Calculated properties

| Formula | Symmetry | Functional | E_form [eV atom⁻¹] |
|---|---|---|---|
| rhombohedral Pb4SnS4Se | R3m | hybrid DFT (HSE06) | -0.53 |
| orthorhombic Ca2Rh3Co2B4 | Fmmm | BEEF-vdW | -0.47 |
| trigonal Ta3Nb2CN4 | P3m1 | DFT (PBEsol) | -1.14 |
| rhombohedral RaSnF6 | R-3 | DFT (r2SCAN) | -3.35 |
| tetragonal Cs2HgF5 | P4/mmm | vdW-DF3-opt2 | -2.09 |
| monoclinic Nb6Al2InC3 | Cm | DFT (r2SCAN) | -0.59 |
| rhombohedral ordered ZnSe0.4Te0.6 | R3m | DFT (PBEsol) | -0.48 |
| tetragonal Ag4TiTe4 | I-42m | BLYP | -0.28 |